Simulation summary

When Si self-diffusion along the Σ5 (310)[001] symmetric tilt grain boundary in diamond-cubic Si (net charge 0 e) is calculated with HSE (remark: not checked against measurements; not relaxed in its magnetic state; a lower path may exist), the diffusion barrier of the Si vacancy along [001] is 1.82 eV.